First-principles data

We ran PBE on AuFeOS (space group Cmme) (at the lattice parameters of AuFeOSe) and found that its average nearest-neighbor distance ⟨d_NN⟩ is 2.333 Å and its average S-site bond length (13 nearest neighbors) is 3.132 Å.
When Mn3Co3GaGe (space group P4mm) (+2% uniaxial strain along [001], other dimensions held) is calculated with PBEsol, the average nearest-neighbor distance ⟨d_NN⟩ is 2.450 Å, the shortest Co–X distance (X in the first shell) is 2.428 Å and the distance from cobalt to the furthest atom in its first coordination sphere is 2.697 Å.
We ran PBE on the cobalt nickel silicide Co₃Ni₂Si₁₀ (space group I4/mmm) (-2.4% biaxial (110) strain at constant perpendicular cell length) and found that its average nearest-neighbor distance ⟨d_NN⟩ is 2.280 Å, its shortest Co–X distance (X in the first shell) is 2.266 Å and its distance from cobalt to the furthest atom in its first coordination sphere is 2.299 Å.
We ran PBE on a sheet of NbSSe (+1.5% biaxial strain in its plane) and found that its average nearest-neighbor distance ⟨d_NN⟩ is 2.535 Å, its thickness d from the bottommost to the topmost atom is 3.199 Å, its shortest Se–X distance (X in the first shell) is 2.634 Å and its distance from selenium to the furthest atom in its first coordination sphere is 2.634 Å.
When a sheet of InCl3 is calculated with PBEsol, the average nearest-neighbor distance ⟨d_NN⟩ is 2.529 Å, the thickness d from the bottommost to the topmost atom is 2.895 Å, the lattice parameter a is 6.441 Å and the average Cl-site bond length (2 nearest neighbors) is 2.529 Å.
We ran PBEsol on the gallium aluminum arsenide Ga₃AlAs₄ (space group Cm) (uniaxially strained by +4.5% along [001], zero transverse strain) and found that its average nearest-neighbor distance ⟨d_NN⟩ is 2.485 Å, its shortest Ga–X distance (X in the first shell) is 2.482 Å and its distance from gallium to the furthest atom in its first coordination sphere is 2.524 Å.
We ran PBEsol on Nb₂FePt₃ intermetallic (space group R3̄m) (at the lattice parameters of Hf₂FePt₃) and found that its average nearest-neighbor distance ⟨d_NN⟩ is 2.676 Å and its average Nb-site bond length (16 nearest neighbors) is 3.055 Å.
We ran PBE on calcite-type ScBO3 (space group R-3c) (+2% biaxial strain in the (11-20) plane, other dimensions held) and found that its average nearest-neighbor distance ⟨d_NN⟩ is 1.549 Å, its shortest B–X distance (X in the first shell) is 1.393 Å and its distance from boron to the furthest atom in its first coordination sphere is 1.396 Å.
We ran PBEsol on the indium gallium nitride InGaN₂ (space group Pmc2₁) (uniaxially strained by +1.5% along [010], zero transverse strain) and found that its average nearest-neighbor distance ⟨d_NN⟩ is 2.009 Å, its shortest N–X distance (X in the first shell) is 1.951 Å and its distance from nitrogen to the furthest atom in its first coordination sphere is 2.178 Å.
We ran PBE on the zirconium iron germanide ZrFe₆Ge₆ (space group P6/mmm) (sheared by +4.5% between the [11̄00] and [112̄0] axes) and found that its average nearest-neighbor distance ⟨d_NN⟩ is 2.519 Å, its shortest Ge–X distance (X in the first shell) is 2.476 Å and its distance from germanium to the furthest atom in its first coordination sphere is 2.770 Å.
We ran PBEsol on the scandium tantalum oxide ScTaO₄ (space group P4̄m2) (at the lattice parameters of YTaO₄) and found that its average nearest-neighbor distance ⟨d_NN⟩ is 2.030 Å and its average Sc-site bond length (4 nearest neighbors) is 2.074 Å.
We ran LDA on Ti₂NbW₃Al₁₀ intermetallic (space group P4mm) (+3% biaxial (110) strain at constant perpendicular cell length) and found that its average nearest-neighbor distance ⟨d_NN⟩ is 2.703 Å, its shortest Ti–X distance (X in the first shell) is 2.701 Å and its distance from titanium to the furthest atom in its first coordination sphere is 2.842 Å.
We ran r²SCAN on a sheet of MgP2SnS6 (-0.8% biaxial strain in its plane) and found that its average nearest-neighbor distance ⟨d_NN⟩ is 2.176 Å, its thickness d from the bottommost to the topmost atom is 3.371 Å, its shortest S–X distance (X in the first shell) is 2.027 Å and its distance from sulfur to the furthest atom in its first coordination sphere is 2.027 Å.
We ran PBEsol on a 2D sheet of HfSSe (biaxial strain ε_∥ = +0.5%) and found that its average nearest-neighbor distance ⟨d_NN⟩ is 2.572 Å, its thickness d from the bottommost to the topmost atom is 2.993 Å, its shortest S–X distance (X in the first shell) is 2.527 Å and its distance from sulfur to the furthest atom in its first coordination sphere is 2.527 Å.
We ran PBE on the platinum nickel silicide PtNiSi₂ (space group Pmn2₁) (uniaxially strained by +3% along [010], zero transverse strain) and found that its average nearest-neighbor distance ⟨d_NN⟩ is 2.382 Å, its shortest Ni–X distance (X in the first shell) is 2.380 Å and its distance from nickel to the furthest atom in its first coordination sphere is 2.897 Å.
When SnBiGaTe4 (space group R3m) (on the lattice of SnBiSbTe4) is calculated with rev-vdW-DF2, the average nearest-neighbor distance ⟨d_NN⟩ is 3.046 Å and the average Ga-site bond length (6 nearest neighbors) is 3.027 Å.